DFT results

When an Al atom (bonded to 2 C and Cl, and to 3 O of the surface) of intact adsorbed AlMe2Cl on Al2O3(0001) (α phase, clean surface) (coverage 0.73 per nm²) is calculated with PBEsol ΔSCF on r2SCAN+rVV10 geometries (remark: its lab check passed, but had no case like this; its calibration, in a metal, may not carry over), the core-level Al 2p3/2 binding energy (from the vacuum level of the adsorbate-free surface, calibrated to one measured line) is 79.81 eV.